Calculated properties

[r²SCAN ΔSCF on r²SCAN+rVV10 geometries] bare Mo(110), surface Mo atom (bonded to 10 Mo, and to Si of the adsorbate; 0.1 Å above the adsorbate-free surface's top heavy atom; one of 3 alike) beside intact adsorbed SiH2, coverage 0.89 per nm² (remark: its lab check passed, but had no case like this; at best metastable, as a reacted form is lower): core-level Mo 3d5/2 binding energy (from the Fermi level, calibrated to one measured line) = 227.75 eV, core-level Mo 3d5/2 binding-energy shift (relative to the substrate's own line) = -0.14 eV, initial-state part of the Mo 3d5/2 shift (relative to the substrate's own line) = -0.03 eV, final-state (screening) part of the Mo 3d5/2 shift (relative to the substrate's own line) = -0.11 eV